First-principles data

clean (100) surface of TiN, MoCl5 adsorbed on a full inhibitor layer of pentanenitrile (bound by BuCN → C5H8N* + ½ H2; 2.8 per nm²), 1.78 nm² surface unit cell, gas-phase pressure of 10 Pa by transition-state theory on optB88-vdW//r2SCAN+rVV10 (remark: not checked against measurements; with estimated vibrations) => log10 of the fractional coverage of physisorbed or chemisorbed intact molecules in equilibrium with the gas at 400 °C, not counting reactions 0.0
bare cubic TaN(100), distorted, reaction Mo(PhEt)2 → C16H19Mo* + H* (by C-H scission, on the surface's metal atoms; Mo(PhEt)2 = bis(ethylbenzene)molybdenum), slab cell with a surface area of 1.54 nm² by RPBE//r2SCAN+rVV10 (remark: not checked against measurements; a structure isn't fully relaxed; its electronic state is in doubt; the ideal slab's distortion is peculiar to this cell) => reaction energy from the separated reactants to the adsorbed products 0.28 eV
W(110) with a (2×1) array of threefold-coordinated O adatoms at a coverage of 0.5 ML, reaction [C6H6N]* + HfCl4 → Cl* + [C6H6N]HfCl3* at a full inhibitor layer of aniline (bound by aniline → C6H6N* + ½ H2; 3.5 per nm²), less one molecule per cell,, 1.70 nm² surface unit cell, gas-phase pressure of 10 Pa by transition-state theory on r2SCAN+rVV10 (remark: not checked against measurements; from a constrained structure, not a true saddle; other bonds change too; the product can fall back, so it assumes a further step that takes 1 s; with estimated vibrations) => common logarithm of the net per-site reaction rate in s⁻¹ at 150 °C, competition from other reactions ignored 4.2, common logarithm of the net per-site reaction rate in s⁻¹ at 250 °C, competition from other reactions ignored 3.7, common logarithm of the net per-site reaction rate in s⁻¹ at 350 °C, competition from other reactions ignored 1.2
cobaltocene-exposed amorphous SiO₂ (4.1 OH·nm⁻²) carrying O-Co(C₅H₅)* from reaction with O-H*, with CpH released, reaction Co(C5H5)* + H2 → CoH* + CpH, 1.45 nm² surface unit cell, gas-phase pressure of 10 Pa by transition-state theory on HSE06-D3(BJ)//r2SCAN+rVV10 (remark: not checked against measurements; a spin crossing wasn't calculated; one patch of a glass that a learned potential made; the precursor's own reaction is doubtful; the product can fall back, so it assumes a further step that takes 1 s; the slab has a lower form) => common logarithm of the net per-site reaction rate in s⁻¹ at 150 °C, competition from other reactions ignored -15.2, common logarithm of the net per-site reaction rate in s⁻¹ at 250 °C, competition from other reactions ignored -10.9, common logarithm of the net per-site reaction rate in s⁻¹ at 350 °C, competition from other reactions ignored -8.0, common logarithm of the net per-site reaction rate in s⁻¹ at 450 °C, competition from other reactions ignored -6.1
amorphous HfO₂ slab terminated by 6.7 F per nm², reaction HfCl4 → HfCl3* + Cl* at a full inhibitor layer of aniline (bound by aniline → aniline*; 3.3 per nm²), 1.19 nm² surface unit cell, gas-phase pressure of 10 Pa by transition-state theory on r2SCAN+rVV10 (remark: not checked against measurements; from a constrained structure, not a true saddle; one patch of a glass that a learned potential made; the slab has a lower form; the true top may be higher; with estimated vibrations) => log10 of the first-order pre-exponential factor for reaction of the adsorbed species in s⁻¹ at 250 °C 11.7
amorphous Al₂O₃ with an OH density of 7.2 per nm², holding the product of O-H* + MoOF₄ → O-MoOF₃* + HF, reaction MoOF3* + H2 → MoHF3(OH)*, slab cell with a surface area of 1.11 nm² by ωB97M-V//r2SCAN+rVV10 (remark: not checked against measurements; one patch of a glass that a learned potential made; the slab has a lower form) => reaction energy from the separated reactants to the adsorbed products 0.83 eV
amorphous MoO3 with 4.1 OH per nm² (a model of molybdenum's native oxide), full inhibitor layer of bis(dimethylamino)dimethylsilane (bound by SiMe2(NMe2)2 + H* → SiC4H12N* + C2H7N), 1.46 nm² cell, 2.0 molecules per nm² by HSE06-D3(BJ)//r2SCAN+rVV10 (remark: r2SCAN+rVV10 missed its lab check on layers' densities and losses; one patch of a glass that a learned potential made; this layer may not form) => average reaction energy per molecule -1.17 eV
model Ru native oxide: disordered RuO₂ overlayer on Ru(0001), 3.8 OH per nm², reaction Ru(EtCp)2 → C14H17Ru* + H* (by C-H scission; Ru(EtCp)2 = bis(ethylcyclopentadienyl)ruthenium) at a full inhibitor layer of bis(dimethylamino)dimethylsilane (bound by SiMe2(NMe2)2 + H* → SiC4H12N* + C2H7N; 1.9 per nm²), less one molecule per cell,, 1.57 nm² surface unit cell, gas-phase pressure of 10 Pa by transition-state theory on r2SCAN+rVV10 (remark: not checked against measurements; an unconfirmed saddle; its electronic state is in doubt; one patch of a glass that a learned potential made; the product can fall back, so it assumes a further step that takes 1 s; with estimated vibrations) => common logarithm of the net per-site reaction rate in s⁻¹ at 150 °C, competition from other reactions ignored -15.3, common logarithm of the net per-site reaction rate in s⁻¹ at 250 °C, competition from other reactions ignored -15.2, common logarithm of the net per-site reaction rate in s⁻¹ at 350 °C, competition from other reactions ignored -15.1
NH₂/NH-terminated amorphous Si₃N₄ (4.3 NH₂/nm², 4.3 NH/nm²), H2O adsorbed on a full inhibitor layer of 2,2,6,6-tetramethyl-3,5-heptanedione (enol) (bound by Hthd + NH2* → C11H19O2* + NH3; 1.7 per nm²), 1.16 nm² surface unit cell, gas-phase pressure of 10 Pa by transition-state theory on optB88-vdW//r2SCAN+rVV10 (remark: r2SCAN+rVV10 missed its lab check on layers' densities and losses; one patch of a glass that a learned potential made; the slab has a lower form) => log10 of the fractional coverage of physisorbed or chemisorbed intact molecules in equilibrium with the gas at 250 °C, not counting reactions -9.0
bare Cu(111), bis(cyclopentadienyl)dimethylhafnium adsorbed on a full inhibitor layer of 3-hexyne (bound by hexyne → C6H9* + ½ H2; 2.7 per nm²), 1.48 nm² cell by r2SCAN+rVV10 => closest approach of the molecule's Hf to any inhibitor H atom 3.36 angstrom, Δz of the precursor's Hf from the undisturbed layer's top heavy atom, positive above it 2.9 angstrom, Bader net charge of the adsorbate 0.01 e
bare Ru(0001), reaction Mn(EtCp)2 → Mn(EtCp)* + EtCp* (Mn(EtCp)2 = bis(ethylcyclopentadienyl)manganese), 1.01 nm² cell by RPBE//r2SCAN+rVV10 (remark: r2SCAN+rVV10 missed its lab check on barriers; from a constrained structure, not a true saddle; the gas's spin state is unsure) => transition-state energy relative to the separated reactants -0.06 eV
OH-terminated hexagonal La₂O₃(0001) at a coverage of 10.0 OH nm⁻², reaction Ru(tmm)(CO)3 → Ru(tmm)(CO)2* + CO (Ru(tmm)(CO)3 = tricarbonyl(trimethylenemethane)ruthenium) at a full inhibitor layer of butanethiol (bound by BuSH + OH* → C4H9S* + H2O; 5.8 per nm²), 1.20 nm² surface unit cell, gas-phase pressure of 10 Pa by transition-state theory on optB88-vdW//r2SCAN+rVV10 (remark: not checked against measurements; from a constrained structure, not a true saddle; the slab has a lower form; the surface has many forms, and lower ones may exist; with estimated vibrations) => common logarithm of the forward reaction rate coefficient (per second, from the adsorbed state) at 250 °C -68.3
bare Pt(111), tricarbonyl(trimethylenemethane)ruthenium adsorbed on a full inhibitor layer of butanal (bound by butanal → C4H7O* + ½ H2; 5.4 per nm²), less one molecule per cell,, 1.67 nm² cell by r2SCAN+rVV10 (remark: the reference layer relaxed to a lower form) => min. d(H···H) between adsorbate and inhibitor 2.10 angstrom, Δz of the precursor's Ru from the undisturbed layer's top heavy atom, positive above it 2.0 angstrom, Bader net charge of the adsorbate -0.01 e